(0001) surface of wurtzite CoO bearing 5.7 bridging OH groups per square nanometre, representing cobalt native oxide, full inhibitor layer of pyridine (bound by pyridine → pyridine*), surface cell area 1.40 nm², 2.8 molecules nm⁻² / HSE06-D3(BJ)//r2SCAN+rVV10 (remark: r2SCAN+rVV10 missed its lab check on layers' densities and losses; this layer may not form) / mean reaction energy per molecule: -1.09 eV
otherwise H-covered Ge(001)-2×1, with its top layer of Si, band of the Si-H stretch of SiH bonded to two Ge (one mode per cell) at the reacting site after the step Cl* + H* → HCl(g) (with both atoms from the first of two neighbouring top atoms that aren't dimerised (SiH-Cl and SiH-H); each site atom also has an outer H), slab model with a cell area of 2.6 nm² / r2SCAN+rVV10 (remark: the product may have lower forms) / harmonic wavenumber: 2165 cm-1 / anharmonic wavenumber (Morse estimate): 2084 cm-1 / harmonic wavenumber with D in place of H: 1558 cm-1
a-GeO2, reaction Ge-O + HF → Ge-F + H-O of one molecule with one Ge-O bond, one site picked for a low-lying product, d(Ge–O) = 1.77 Å, ∠Ge–O–Ge = 114°, attacked Ge bound to 4 O, leaving O to 2 Ge / rev-vdW-DF2 on r2SCAN+rVV10 geometries (remark: barely checked against measurements; a learned potential made the glass; probably about 0.2 eV too low, to judge by coupled cluster on molecules) / transition-state energy (relative to the free gas and the empty glass): 0.18 eV / activation barrier (from the molecule's lowest state beside the bond): 0.51 eV
PbZrO3 (space group Pbam), H on O's site, on the 4g site with 2 Zr + 1 Pb neighbours at a mean 2.21 Å / HSE06 hybrid DFT (remark: the host's gap is unsure; this method missed its lab check) / transition level above valence band (+1/-1): 3.34 eV / transition level below conduction band (+1/-1): 0.55 eV
rutile-based superlattice of TiO2 and HfO2 layered parallel to the (110) plane, 1 and 3 cation planes in turn, stress-free, space group Pm, the ideal rutile cell's axes a ≤ b, single domain at 0 K and fixed strain / DFT-LDA (remark: the same calculation in r2SCAN+rVV10 missed its lab check; the cell is polar, so this may be a frozen ferroelectric's response; undoped rutile TiO2 comes out much too soft) / mean static permittivity: 35.1 / static permittivity normal to the layers: 31.3 / static permittivity along a: 30.4 / static permittivity along b: 30.4 / static permittivity along c: 44.5
sinoite (disilicon dinitride oxide), pair made of antisite oxygen on the nitrogen sublattice and a fluorine-for-oxygen substitution, q = -2 / r2SCAN meta-GGA / Bader charge of Si (one atom 2.8 Å from the defect's centre): 3.12 e / Bader charge of N (one atom 3.1 Å from the defect's centre): -2.25 e / Bader charge of O (one atom 3.1 Å from the defect's centre): -1.63 e / Bader charge of Si (one atom 3.2 Å from the defect's centre): 3.11 e / Bader charge of N (mean over 2 atoms 3.3 Å from the defect's centre): -2.29 e / Bader charge of O (one atom 3.4 Å from the defect's centre): -1.66 e
hydroxylated monoclinic ZrO2(-111) facet bearing 4.5 bridging OH groups per square nanometer, reaction Mo(CO)6 → Mo(CO)5* + CO, 10 Pa gas pressure, 1.33 nm² cell / transition-state theory on ωB97M-V//r2SCAN+rVV10 (remark: r2SCAN+rVV10 missed its lab check on sticking probabilities) / Arrhenius activation energy of the reaction from the adsorbed state (250 °C): 1.11 eV / log10 of the rate constant of the reaction from the adsorbed state in s⁻¹ (250 °C): 1.9 / log10 of the reverse rate constant in s⁻¹ (250 °C): 5.9 / log10 of the reaction probability per collision (250 °C): -8.9
O-vacancy defect in amorphous InGaZnO4, number of atoms: 168, sample index: 4 / HISS (remark: a learned potential made the glass; not checked against measurements) / transition level below conduction band (+2/0, between each charge's most stable site): 0.00 eV
Rh(EtCp)(chd) adsorbed on Rh(211), chd: 1,3-cyclohexadiene / r2SCAN+rVV10//rev-vdW-DF2 (remark: the same calculation in rev-vdW-DF2 missed its lab check; the slab's lower magnetic state isn't used) / adsorption energy (negative if bound): -4.24 eV / formation energy (against Rh(s), CH4(g) and H2(g)): 11.16 eV
hydroxylated wurtzite ZnO(0001), with 5.6 bridging OH per nm², surface Zn atom (bonded to 3 O, and to O of the adsorbate; 1.3 Å below the adsorbate-free surface's top heavy atom; Zn-O 1.96 to 1.98 Å, Zn-adsorbate O 2.06 Å) beside intact adsorbed acetic acid, coverage 0.92 per nm² / HSE06 ΔSCF on r2SCAN+rVV10 geometries (remark: the slab has an unscreened polarization field; the slab's own field lowers the top's lines by roughly 0.2 eV against the substrate's; its calibration, in a metal, may not carry over; at best metastable, as a reacted form is lower; a bond of the surface opens) / core-level Zn 2p3/2 binding energy (from the vacuum level of the adsorbate-free surface, calibrated to one measured line): 1024.51 eV
non-crystalline In–Ga–Zn oxide with [In]:[Ga]:[Zn] = 4:2:3, In atom (bonded to 4 O; to 5 O without the defect; 2.32 Å from the defect) at an O vacancy (charge 0; the missing O was bonded to 1 In, 1 Ga and 1 Zn; nearest metals Ga at 1.6 Å, Zn at 1.7 Å, In at 2.3 Å, In at 3.0 Å and Zn at 3.1 Å) / LAK on r2SCAN geometries (remark: such values missed their lab check, which had only other elements; a learned potential made the glass) / quadrupole coupling C_Q of ¹¹⁵In: 210 MHz
reaction Al(EtCp)(CH3)* → Al(CH3)* + (EtCp)* on Al/Co-terminated CoAl(110) / r2SCAN+rVV10//rev-vdW-DF2 (remark: the same calculation in rev-vdW-DF2 missed its lab check; the slab's lower magnetic state isn't used) / activation barrier from the adsorbed reactant: 0.65 eV
α-quartz SiO2 (space group P3221), Ga on Si's site next to P on Si's site, charge 0 / r2SCAN meta-GGA / Bader charge of Si (one atom 4.1 Å from the defect's centre): 3.25 e / Bader charge of Si (one atom 4.5 Å from the defect's centre): 3.26 e
clean Cu(111) single-crystal surface, ordered monolayer of the thiol C6H5F9S (R-SH → RS* + ½ H2, R = 1H,1H,2H,2H-perfluorohexyl), 3.64 molecules per square nanometre, with 2 in the computational cell / r2SCAN+rVV10 on rev-vdW-DF2 geometries (remark: not checked against measurements; without the metal adatoms that real thiolates bind) / reaction energy per molecule (from the uncoated surface and the gas, negative if favourable): -1.86 eV
a-HfO2 (6.7 OH/nm²), reaction Hf(NMe2)4 → HfC8H24N4(H)* (in which the surface's O-H bond parts, with what it took from the surface in brackets; Hf(NMe2)4 = tetrakis(dimethylamido)hafnium) at a full inhibitor layer of trichloro(propyl)silane (bound by Si(nPr)Cl3 + H* → SiC3H7Cl2* + HCl; 2.5 per nm²), 1.19 nm² periodic slab model / r2SCAN+rVV10 (remark: one patch of a glass that a learned potential made) / Bader charge of the reacting O atom at the transition state: -1.32 e / Bader charge of the reacting H atom at the transition state: 0.57 e / Bader charge of the reacting N atom at the transition state: -1.22 e
amorphous In-Zn oxide (In:Zn = 1:3), O atom (bonded to 4 Zn; 3.12 Å from the defect) at an O vacancy holding one H (charge -1; as H on metal; the missing O was bonded to 1 In and 3 Zn; nearest metals Zn at 1.5 Å, Zn at 1.8 Å, In at 2.0 Å, Zn at 2.5 Å and Zn at 3.1 Å) / r2SCAN meta-GGA (remark: such values missed their lab check; a learned potential made the glass; it may ionize in a larger cell; metals trap two of the electrons, and in HSE06 such forms are almost never as stable as charge +1) / quadrupole coupling C_Q of ¹⁷O: -1.87 MHz / field-gradient asymmetry η: 0.80
gas-phase dissociative electron attachment e⁻ + Te(SiMe3)F → Te(SiMe3) + F⁻ / PBE0-D3(BJ)//ωB97X-D3(BJ) (remark: not checked against measurements) / thermochemical threshold energy at 0 K: 0.10 eV
otherwise H-covered Si(001)-2×1, reaction Si2H6(g) → SiH3* + SiH3* (dissociative adsorption; SiH3 goes to the Si atom and SiH3 to the Ge atom) at the two atoms of one dimer (bare Si and bare Ge), 2.36 nm² cell / r2SCAN+rVV10 (remark: this method missed its lab check on barriers) / activation barrier (from the adsorbed state): 0.66 eV / transition-state energy (relative to the separated reactants): 0.14 eV / reverse barrier: 2.55 eV / overall barrier (largest rise from any state to a later one): 0.66 eV
clean (0001) facet of Ru, reaction Hf(NMe2)4 → Hf(NMe2)3* + NMe2* (Hf(NMe2)4 = tetrakis(dimethylamido)hafnium) at a full inhibitor layer of benzaldehyde (bound by benzaldehyde → C7H5O* + ½ H2; 2.5 per nm²), less one molecule per cell,, 10 Pa gas pressure, 1.57 nm² cell / transition-state theory on rev-vdW-DF2//r2SCAN+rVV10 (remark: not checked against measurements; the inhibitors move aside, over an unknown barrier; with estimated vibrations) / log10 of the net rate per site in s⁻¹, ignoring competing reactions (150 °C): -14.7 / log10 of the net rate per site in s⁻¹, ignoring competing reactions (250 °C): -13.2 / log10 of the net rate per site in s⁻¹, ignoring competing reactions (350 °C): -12.1
cubic boron nitride, pair made of a vacant nitrogen site and a vacant boron site, charge +1, spin 1/2, about Cs symmetry, nucleus: N with 4 B at 1.56 to 1.59 Å, 2.45 Å from the atom with the most spin / HSE06 hybrid DFT / net p spin on the atom (in its PAW sphere): 0.028 electrons
non-crystalline In–Ga–Zn oxide with [In]:[Ga]:[Zn] = 1:2:1, O atom (of a hydroxyl; neighbours Zn at 1.92 Å (which has 4 O), Zn at 1.99 Å (5 O); H at 0.964 Å; 0.96 Å from the defect) at interstitial H (charge +1; as a hydroxyl; nearest metals Zn at 2.4 Å, Zn at 2.5 Å, Zn at 2.7 Å, Ga at 3.1 Å and Ga at 3.1 Å), 1 eV smearing, energy calibration from the experimental ZnO peak position / r2SCAN with half a core hole (remark: not checked against measurements; a learned potential made the glass) / peak cross-section of the O K-edge absorption (the only peak): 1.14 Mb
solid-phase Nb2I10, molecular solid, P-1, 1 f.u. per primitive cell / rev-vdW-DF2 (remark: this method missed its lab check on differences between like compounds; melting and decomposition are ignored; the crystal's vibrations may need more k-points; this functional's sublimation energies depend on the pseudopotentials) / log10 of the vapor pressure in Pa (25 °C): -9.2 / log10 of the vapor pressure in Pa (225 °C): 0.6 / log10 of the vapor pressure in Pa (275 °C): 1.9 / log10 of the vapor pressure in Pa (325 °C): 3.0 / sublimation temperature at a vapor pressure of 1 Torr: 558 K
4H-silicon carbide (space group P6_3mc), pair made of the oxygen interstitial and a phosphorus-for-silicon substitution, 4H polytype, +1 charge state, Si site with 4 C neighbors at 1.88–1.89 Å and C site with 4 Si neighbors at 1.88–1.90 Å / r2SCAN meta-GGA / Bader charge of C (one atom 0.9 Å from the defect's centre): -1.31 e / Bader charge of C (one atom 2.2 Å from the defect's centre): -2.44 e / Bader charge of Si (one atom 2.3 Å from the defect's centre): 2.79 e / Bader charge of Si (one atom 2.5 Å from the defect's centre): 2.85 e / Bader charge of C (one atom 2.5 Å from the defect's centre): -2.47 e / Bader charge of Si (one atom 2.6 Å from the defect's centre): 2.75 e
O_i defect in amorphous In-Ga-Zn oxide, cation ratio In:Ga:Zn = 2:1:1, at a site where it rests at charge 0 as a peroxide ion, with O bonded to Ga at 1.87 Å, In at 2.22 Å, and O bonded to Zn at 2.12 Å, In at 2.13 Å, In at 2.50 Å, Fermi level at the conduction band minimum, against ½O2 / HSE06 (relaxed in HSE06) (remark: a learned potential made the glass; not checked against measurements, and a related check on crystals missed; one site in one model) / formation energy (charge 0): 1.28 eV